monoclinic Zr$_{2}$HfB$_{2}$ (space group C2/m)
functional: r²SCAN
DOS within ~0.4 eV of E$_{F}$: 0.559 states/eV per atom
Γ-point frequency of the computational cell's topmost phonon branch: 568.2 1/cm

monoclinic Cr$_{2}$TaS$_{6}$ (space group C2/m)
functional: rVV10
DOS within ~0.4 eV of E$_{F}$: 0.504 states/eV per atom
spin polarization P close to the Fermi level: 69.79 %
G$_{VRH}$: 26.93 GPa
Young's modulus E in the Hill approximation: 67.36 GPa
Γ-point frequency of the computational cell's topmost phonon branch: 352.9 1/cm
maximum atom-resolved spin moment: 2.453 Bohr magnetons